{"compound": "CdGeP2", "space_group": "R3m", "system": "-3% biaxial strain in the (0001) plane", "method": "DFT-LDA", "density of states within about 0.2 eV of the Fermi level [states/eV per atom]": 0.288, "energy relative to the unstrained cell [meV/atom]": 15.11, "mean in-plane stress, positive in tension [GPa]": -3.757}
{"compound": "ScInN2", "space_group": "R-3m", "system": "+4.5% uniaxial strain along [1-100]", "method": "DFT (PBE)", "volume [Å³ per atom]": 13}